Computed values

compound & space group & system & functional & N(E) within ~0.2 eV of E$_{F}$ [states/eV per atom] \\
\hline
Cu3In & I4/mmm & (100) surface, 7.6 Å film & BEEF-vdW & 0.364 \\